| Compound | System | Functional | Remark | Formation energy with μ_Zn = E(bulk Zn) [eV] | Solution energy relative to a free zinc atom [eV] |
|---|---|---|---|---|---|
| interstitial Zn in amorphous CaMgSi2O6 | charge +1, Fermi level at mid-gap, mean over cells' lowest sites | PBEsol on r2SCAN geometries | not checked against measurements; a learned potential made the glass | 1.57 | -0.02 |